| Crystal | Symmetry | System | Functional | Remark | Result |
|---|---|---|---|---|---|
| low-density a-InGaZnO4 (ρ = 5.24 g/cm³) | - | O atom (bonded to 1 In, 1 Ga and 1 Zn at 1.82 to 2.11 Å), quenched sample no. 6, free of defects | r2SCAN with semicore states | such values missed their lab check; a learned potential made the glass | ¹⁷O quadrupolar coupling constant C_Q 3.24 MHz |
| the reaction N(CH3)2* + H2O* → HN(CH3)2* + OH* on Mo(110) | - | - | harmonic transition-state theory on RPBE//rev-vdW-DF2 | - | log10(kf/s⁻¹) at 200 °C, per site at unit coverages 8.4; log10(kf/s⁻¹) at 300 °C, per site at unit coverages 9.0; log10(kf/s⁻¹) at 400 °C, per site at unit coverages 9.5; log10 kb (s⁻¹ per site, unit coverages) at 300 °C 4.5 |
| diamond-structure Ge (Fd-3m) in which P replaces 1.85% of the atoms (N_P = 8.1×10²⁰ cm⁻³) | - | periodically repeated neutral dopants, lattice constants fixed at the undoped r2SCAN values, no SOC, L-point conduction band edge | TASK on r2SCAN geometries | the same calculation in HSE06 missed its lab check; the band edge that is followed isn't the host's outermost in this method | calculated band gap change of the undoped host at the same electron concentration in a jellium background -0.014 eV |
| SiHBr on the Si-terminated (111) surface of C54-phase TiSi2 | - | - | RPBE//rev-vdW-DF2 | the same calculation in rev-vdW-DF2 missed its lab check | formation energy referenced to gas-phase SiH4, HBr and H2 -0.84 eV |
| ferroelectric orthorhombic hafnium(IV) oxide | - | sodium substitutional on hafnium | r2SCAN with HSE06 band edges | a further charge may be stable | q_max (stable charge states) 0.00 e; lowest stable charge state q -3 e |
| single gas-phase pair of neutral O and Tl atoms | - | lowest state found, referenced to the free atoms | scalar-relativistic PBE0 | not checked against measurements; lacks spin-orbit coupling, which matters here | E_int at R = 0.8 Å 195.4 eV; E_int at R = 0.9 Å 119.5 eV; E_int at R = 1 Å 73.75 eV; E_int at R = 1.1 Å 44.61 eV; E_int at R = 1.2 Å 25.98 eV; E_int at R = 1.3 Å 14.19 eV |
| 4H-carborundum | P63mc | vacancy-fluorine pair (V_Si–F_C), 4H polytype, charge +1, spin 1, on the hexagonal site of Si and the quasi-cubic site of C, about Cs symmetry, nucleus: Si with 4 C at 1.82 to 1.90 Å, 1.82 Å from the atom with the most spin | r2SCAN on HSE06 geometries | the isotropic part lacks core polarization | ²⁹Si a_iso 11.5 MHz; ²⁹Si anisotropic hyperfine parameter b (with A∥ = a + 2b) -0.62 MHz |
| Si(CH3)2(OH)–CH3 + HF (aqueous Si–C cleavage, low-k organosilicate cluster model) | - | explicit solvation by 3 extra waters, 1 molar etchant, dissociative channel | PBE0-D3(BJ)/SMD//B3LYP-D4 | this method missed its lab check | relative Gibbs energy of the pre-reactive complex (25 °C, separated reactants as zero) 17.1 kJ mol⁻¹; Gibbs energy of the first transition state relative to the separated reactants (Si-C breaks and H transfer, 25 °C) 152.9 kJ/mol; ΔG(separated reactants → intermediate) for bond cleavage without replacement at 25 °C 116.5 kJ mol⁻¹; Gibbs energy at 25 °C of the second transition state, where the silicon–fluorine bond forms, referenced to infinitely separated reactants 144.6 kJ mol⁻¹; free energy of the product complex with respect to the isolated reactants at 25 °C -92.7 kJ mol⁻¹ |